Calculated properties

At the r2SCAN level, V6Fe7 (space group R-3m) shows a states at the Fermi level per eV per atom of its element (V 3d) of 1.04 and a states at the Fermi level per eV per atom of its element (Fe 3d) of 0.53.
At the r²SCAN+rVV10 level, C₈H₁₆HgN₆S₂ (space group C2/c) shows a mean Bader basin volume (Hg) of 23.9 Å³, a mean Bader basin volume (C) of 9.4 Å³, a mean Bader basin volume (N) of 17.0 Å³, a mean Bader basin volume (H) of 5.9 Å³ and a mean Bader basin volume (S) of 29.2 Å³.
At the r2SCAN level, Mg₂MnAl₃S₈ (space group R3̄m) (remark: metallic, and in good metals electrons carry most of the heat) shows a bulk over shear modulus of 3.52, a longitudinal sound speed of 6.50 km/s, a transverse sound speed of 2.95 km/s, a mean sound speed of 3.33 km/s, a Debye temperature of 371 K and a minimum lattice thermal conductivity of 0.97 W/(m K).
At the r2SCAN level, Cu₂Al (space group Cmcm) shows a mean Bader charge (Cu) of -0.78 e and a mean Bader charge (Al) of 1.56 e.
According to r²SCAN+U, SrFeF₅ (space group P2₁/c) has a nearest neighbours (Fe–F) of 1.89 Å and a nearest neighbours (Sr–F) of 2.45 Å.
According to r2SCAN, SrIrGa₅ (space group P4/mmm) has a mean Bader charge (Sr) of 1.21 e, a mean Bader charge (Ir) of -1.42 e and a mean Bader charge (Ga) of 0.04 e.
At the r2SCAN level, Rh₂PdGe₂ (space group P4/mbm) shows a reflectance (450 nm) of 39 %, a reflectance (550 nm) of 42 %, a reflectance (633 nm) of 49 % and a reflectance (650 nm) of 52 %.
According to r2SCAN, Ba₆AuP (space group P3̄1c) has a net spin moment (with spin-orbit coupling) of 0.20 μB per formula unit.
According to HSE06, LaTeO₄F (space group C2/m) has a calculated band gap of 5.05 eV.
At the r²SCAN+rVV10 level, Tl₂GeBrCl₃ (space group I4mm) shows a formation energy of -1.00 eV/atom.
According to r2SCAN, PdAg5Au2 (space group Cm) has a nearest neighbours (Ag–Ag) of 2.84 Å, a nearest neighbours (Pd–Ag) of 2.86 Å, a nearest neighbours (Ag–Au) of 2.87 Å and a nearest neighbours (Pd–Au) of 2.87 Å.
At the r²SCAN+SOC level, Hf₄MnPd (space group P4/mmm) shows a magnetic anisotropy constant of 6.16 MJ/m³, a magnetic anisotropy energy of 4.5 meV per magnetic atom, a magnetic anisotropy field of 42 T, a magnetic hardness parameter of 7.63, a bound on the energy product of 26 kJ/m³ and a spin magnetisation of 0.36 T.